Within PET-OMat-S (machine-learned potential), monoclinic Cu5 In1 (C2/m) (+1.5% (001) biaxial strain) is found to have a min. optical phonon freq. at Γ (imag. as negative) of 75.10 cm-1. Within r2SCAN+rVV10, trigonal Nb1 Se6 Sn1 Ta1 (P3m1) is found to have a ρ_calc of 6.799 g/cm³, an average nearest-neighbor distance of 2.632 Å, a lattice constant a of 3.612 Å, a lattice constant c of 18.73 Å and a mean Nb-site bond distance (CN = 6) of 2.624 Å. Within HISS+SOC, Na2Li4PSb (Pmm2) (remark: without LO-TO splitting) is found to have an ω_max(Γ) of 467 cm-1. cubic copper nitride (Pm-3m) (+1.6% (110) biaxial strain) was studied in r²SCAN, where its min. optical phonon freq. at Γ (imag. as negative) equals 88.41 cm-1. Within TM, tetragonal Cu1 Nb2 Sb3 (P-4m2) (-1.5% [001] uniaxial strain) is found to have an electronic density of states near the Fermi level (within about 0.2 eV) of 0.553 states/eV per atom, an energy relative to the unstrained structure of 2.650 meV atom⁻¹ and a uniaxial stress σ (positive in tension) of -3.036 GPa. tetragonal Ir1 Ni2 Y3 (P4/mmm) was studied in GGA-PBEsol, where its ΔEf equals -0.5 eV atom⁻¹. Experimentally, Y2S3 (monoclinic, P21/m) has a band gap of 2.58 eV. Within HSE, rhombohedral yttrium sulfide (R-3c) is found to have a calculated energy gap of 3.4 eV. Within PET-OMAD-S (machine-learned potential), tetragonal Hg1 Na2 S2 (I4/mmm) is found to have a ΔEf of -0.8 eV atom⁻¹. When Se (rhombohedral (Se6 rings), R-3) at ambient pressure is measured, the band gap is 1.9 eV. rhombohedral selenium (R-3) (at a pressure of 2 GPa) was studied in LDA (VWN), where its calculated energy gap equals 1.0 eV. cubic Al1 Cu1 Ni1 Ti1 (F-43m) (+1% (001) biaxial strain) was studied in GGA-PBEsol, where its min. optical phonon freq. at Γ (imag. as negative) equals 128.9 cm-1. monoclinic Ag1 Au2 Ta3 (C2/m) was studied in GGA-PBEsol, where its average distance between Au and its 12 nearest neighbours equals 2.883 Å and its average distance between Ag and its 12 nearest neighbours equals 2.882 Å. Within r²SCAN, monoclinic Fe5 Rh1 (C2/m) is found to have a V/N of 12 Å^3/atom.